The Ge-C pair (Ge_Si–C_Si) in beta-Si3N4 (P6_3/m) (spin magnetic moments of 1 and 0 μB in charge states +1 and 0, respectively, metastable in charge state 0) was studied in DFT (r2SCAN) (remark: one vibration describes it poorly; such values missed their lab check), where its effective phonon energy at charge +1, +1/0 configuration coordinate equals 39 meV, its electron–phonon coupling strength (Huang–Rhys factor) in charge state 0, from the geometry of charge state +1 equals 19, its effective phonon energy at charge 0, +1/0 configuration coordinate equals 66 meV and its emission FWHM at 0 K for electron capture in charge state +1 equals 0.44 eV. Within HISS, a N-on-O substitution in MgO (Fm-3m) (net magnetization 1 μB (q = 0), 0 μB (q = -1)) (remark: such values missed their lab check) is found to have an effective phonon energy at charge 0, 0/-1 configuration coordinate of 64 meV, a reorganization energy in charge state -1, from the optimized geometry of charge state 0 of 1.40 eV, an electron–phonon coupling strength (Huang–Rhys factor) in charge state -1, from the geometry of charge state 0 of 19, an effective phonon energy at charge -1, 0/-1 configuration coordinate of 67 meV and an emission FWHM at 0 K for electron capture in charge state 0 of 0.75 eV. Within DFT (r2SCAN), a Cu-on-Ti substitution in anatase (TiO2) (net magnetization 5 μB (q = +2), 4 μB (q = +1)) (remark: the same atoms are lower as another defect; such values missed their lab check) is found to have an effective phonon energy at charge +2, +2/+1 configuration coordinate of 30 meV, a reorganization energy in charge state +1, from the optimized geometry of charge state +2 of 0.83 eV, an electron–phonon coupling strength (Huang–Rhys factor) in charge state +1, from the geometry of charge state +2 of 19, an effective phonon energy at charge +1, +2/+1 configuration coordinate of 36 meV and an emission FWHM at 0 K for electron capture in charge state +2 of 0.47 eV. The vacancy-Ca pair (v_O–Ca_Ga) in β-Ga2O3 (mean bond lengths 1.91 Å to the 3 Ga neighbours of the O site and 2.00 Å to the 6 O neighbours of the Ga site, net magnetization 1 μB at charge +2 and 0 μB at charge +1, metastable configuration of charge +2) was studied in hybrid DFT (HSE06) (remark: such values missed their lab check), where its effective phonon energy at charge +2, +2/+1 configuration coordinate equals 28 meV, its reorganization energy in charge state +1, from the optimized geometry of charge state +2 equals 1.31 eV, its electron–phonon coupling strength (Huang–Rhys factor) in charge state +1, from the geometry of charge state +2 equals 33, its effective phonon energy at charge +1, +2/+1 configuration coordinate equals 34 meV and its emission FWHM at 0 K for electron capture in charge state +2 equals 0.56 eV. The S-Pt pair (S_Si–Pt_Si) in Si-I (spin magnetic moments of 1 and 0 μB in charge states -1 and -2, respectively, metastable in charge state -1) was studied in DFT (r2SCAN) (remark: it has rearranged away from the named sites; one charge is never the lowest (negative U); such values missed their lab check), where its effective phonon energy at charge -1, -1/-2 configuration coordinate equals 8 meV, its reorganization energy in charge state -2, from the optimized geometry of charge state -1 equals 0.12 eV, its electron–phonon coupling strength (Huang–Rhys factor) in charge state -2, from the geometry of charge state -1 equals 8.5, its effective phonon energy at charge -2, -1/-2 configuration coordinate equals 14 meV and its emission FWHM at 0 K for electron capture in charge state -1 equals 0.10 eV. Within DD-r2SCAN, a missing La atom in rhombohedral LaAlO3 (net magnetization 3 μB (q = 0), 2 μB (q = -1)) (remark: the spin is unsure; such values missed their lab check) is found to have an effective phonon energy at charge 0, 0/-1 configuration coordinate of 29 meV, a reorganization energy in charge state -1, from the optimized geometry of charge state 0 of 1.40 eV, an electron–phonon coupling strength (Huang–Rhys factor) in charge state -1, from the geometry of charge state 0 of 37, an effective phonon energy at charge -1, 0/-1 configuration coordinate of 32 meV and an emission FWHM at 0 K for electron capture in charge state 0 of 0.57 eV. Pd on Zr's site in monoclinic ZrO2 (P21/c) (net spin 2 μB at charge +2 and 1 μB at charge +1, in a metastable form at charge +2) was studied in HISS (remark: the same atoms are lower as another defect; such values missed their lab check), where its effective phonon energy at charge +2, +2/+1 configuration coordinate equals 34 meV, its reorganization energy in charge state +1, from the optimized geometry of charge state +2 equals 1.43 eV, its electron–phonon coupling strength (Huang–Rhys factor) in charge state +1, from the geometry of charge state +2 equals 34, its effective phonon energy at charge +1, +2/+1 configuration coordinate equals 37 meV and its emission FWHM at 0 K for electron capture in charge state +2 equals 0.59 eV. A Na-on-Al substitution in alpha-Al2O3 (net magnetization 3 μB (q = +1), 2 μB (q = 0)) was studied in hybrid DFT (HSE06) (remark: the spin is unsure; such values missed their lab check), where its effective phonon energy at charge +1, +1/0 configuration coordinate equals 59 meV, its reorganization energy in charge state 0, from the optimized geometry of charge state +1 equals 1.25 eV, its electron–phonon coupling strength (Huang–Rhys factor) in charge state 0, from the geometry of charge state +1 equals 17, its effective phonon energy at charge 0, +1/0 configuration coordinate equals 66 meV and its emission FWHM at 0 K for electron capture in charge state +1 equals 0.55 eV. A Cu-on-Sn substitution in rutile SnO2 (P4_2/mnm) (spin magnetic moments of 4 and 3 μB in charge states +1 and 0, respectively, metastable in charge state 0) was studied in hybrid DFT (HSE06) (remark: the spin is unsure; such values missed their lab check), where its effective phonon energy at charge +1, +1/0 configuration coordinate equals 25 meV, its reorganization energy in charge state 0, from the optimized geometry of charge state +1 equals 1.07 eV, its electron–phonon coupling strength (Huang–Rhys factor) in charge state 0, from the geometry of charge state +1 equals 31, its effective phonon energy at charge 0, +1/0 configuration coordinate equals 29 meV and its emission FWHM at 0 K for electron capture in charge state +1 equals 0.48 eV. Mn on Y's site in cubic Y2O3 (Ia-3) (on the Y site with 6 O neighbours at a mean 2.28 Å, net spin 4 μB at charge +2 and 3 μB at charge +1) was studied in DD-r2SCAN (remark: the same atoms are lower as another defect; such values missed their lab check), where its effective phonon energy at charge +2, +2/+1 configuration coordinate equals 32 meV, its reorganization energy in charge state +1, from the optimized geometry of charge state +2 equals 1.51 eV, its electron–phonon coupling strength (Huang–Rhys factor) in charge state +1, from the geometry of charge state +2 equals 39, its effective phonon energy at charge +1, +2/+1 configuration coordinate equals 35 meV and its emission FWHM at 0 K for electron capture in charge state +2 equals 0.62 eV. Within DD-r2SCAN, Cu on La's site in hexagonal La2O3 (P-3m1) (net spin 2 μB at charge +2 and 1 μB at charge +1) (remark: it has rearranged away from the named sites; the same atoms are lower as another defect; such values missed their lab check) is found to have an effective phonon energy at charge +2, +2/+1 configuration coordinate of 22 meV, a reorganization energy in charge state +1, from the optimized geometry of charge state +2 of 1.17 eV, an electron–phonon coupling strength (Huang–Rhys factor) in charge state +1, from the geometry of charge state +2 of 41, an effective phonon energy at charge +1, +2/+1 configuration coordinate of 24 meV and an emission FWHM at 0 K for electron capture in charge state +2 of 0.47 eV. La on Zr's site in ZrSiO4 (I41/amd) (net spin 2 μB at charge +1 and 1 μB at charge 0) was studied in hybrid DFT (HSE06) (remark: such values missed their lab check), where its effective phonon energy at charge +1, +1/0 configuration coordinate equals 33 meV, its reorganization energy in charge state 0, from the optimized geometry of charge state +1 equals 1.25 eV, its electron–phonon coupling strength (Huang–Rhys factor) in charge state 0, from the geometry of charge state +1 equals 26, its effective phonon energy at charge 0, +1/0 configuration coordinate equals 42 meV and its emission FWHM at 0 K for electron capture in charge state +1 equals 0.67 eV. Within hybrid DFT (HSE06), the H-vacancy pair (H_i–v_Hf) in monoclinic HfO2 (P2_1/c) (spin magnetic moments of 0 and 1 μB in charge states +1 and 0, respectively, metastable in charge state +1) (remark: may be a broken-symmetry spin state; such values missed their lab check) is found to have an effective phonon energy at charge +1, +1/0 configuration coordinate of 24 meV, a reorganization energy in charge state 0, from the optimized geometry of charge state +1 of 1.13 eV, an electron–phonon coupling strength (Huang–Rhys factor) in charge state 0, from the geometry of charge state +1 of 34, an effective phonon energy at charge 0, +1/0 configuration coordinate of 27 meV and an emission FWHM at 0 K for electron capture in charge state +1 of 0.51 eV. Within DD-r2SCAN, a P-on-S substitution in zinc-blende ZnS (F-43m) (net magnetization 1 μB (q = +2), 0 μB (q = +1)) (remark: one charge is never the lowest (negative U); such values missed their lab check) is found to have an effective phonon energy at charge +2, +2/+1 configuration coordinate of 14 meV, a reorganization energy in charge state +1, from the optimized geometry of charge state +2 of 0.78 eV, an electron–phonon coupling strength (Huang–Rhys factor) in charge state +1, from the geometry of charge state +2 of 39, an effective phonon energy at charge +1, +2/+1 configuration coordinate of 19 meV and an emission FWHM at 0 K for electron capture in charge state +2 of 0.28 eV. Within DFT (r2SCAN), the vacancy-Te pair (v_As–Te_As) in zinc-blende GaAs (F-43m) (net magnetization 1 μB (q = +1), 0 μB (q = 0)) (remark: one charge is never the lowest (negative U); one vibration describes it poorly; such values missed their lab check) is found to have an effective phonon energy at charge +1, +1/0 configuration coordinate of 8 meV, an electron–phonon coupling strength (Huang–Rhys factor) in charge state 0, from the geometry of charge state +1 of 37, an effective phonon energy at charge 0, +1/0 configuration coordinate of 11 meV and an emission FWHM at 0 K for electron capture in charge state +1 of 0.06 eV. Within hybrid DFT (HSE06), a N-on-O antisite defect in sinoite (Si2N2O) (spin magnetic moments of 2 and 1 μB in charge states +1 and 0, respectively, metastable in charge state 0) (remark: such values missed their lab check) is found to have an effective phonon energy at charge +1, +1/0 configuration coordinate of 44 meV, a reorganization energy in charge state 0, from the optimized geometry of charge state +1 of 0.99 eV, an electron–phonon coupling strength (Huang–Rhys factor) in charge state 0, from the geometry of charge state +1 of 17 and an effective phonon energy at charge 0, +1/0 configuration coordinate of 48 meV.